Computed values

crystal; symmetry; case; functional; theoretical bandgap energy [eV]; measured
Ge2SiN4; I-42d; -1.5% uniaxial strain along [100]; HSE06@PBE; 3.88; -
In₅GaN₅Sb; P3m1, trigonal; -; PBE; 0.00; -
Ti₃IrSi₄; Pm, monoclinic; -2% uniaxial strain along [001]; LDA; 0.00; -
TaCu; P6₃/mmc, hexagonal; -; r²SCAN; 0.00; -
In₂GaP₃; Imm2, orthorhombic; -1.6% uniaxial strain along [001]; r²SCAN; 1.33; -
MgSnAs₂; P3m1, trigonal; -; HSE06; 0.00; -
YScCo₂Ga₁₀; Pmmm, orthorhombic; -; optB88-vdW; 0.00; -
RuO4; C2/c; -; HSEsol; 3.49; -
TlSbI₄; Cmmm, orthorhombic; -; PBE0@PBE; 1.73; -
TiNbGe2; Amm2; -; LDA; 0.00; -
CdHg4ZnS6; Cm; -; HSE03; 0.89; -
PbTiO₂Se; P4/mmm, tetragonal; on the lattice of PbTiO2S; HSE06; 0.30; -
SrI₂; Fm-3m, cubic; -; HSE06@PBE; 4.06; -
wurtzite AlSb; P6₃mc, hexagonal; +0.8% biaxial strain in the (0001) plane; PBEsol; 0.84; unstrained AlSb (sphalerite, F-43m): band gap = 1.58 eV (300 K, indirect)
MoAl₂; P4/mmm, tetragonal; -1.5% biaxial strain in the (001) plane; LDA; 0.00; unstrained MoAl2 (phase not stated): band gap = 0 eV (metallic, no gap)
NbAg; P4/nmm, tetragonal; +0.5% biaxial strain in the (001) plane; PBE; 0.00; -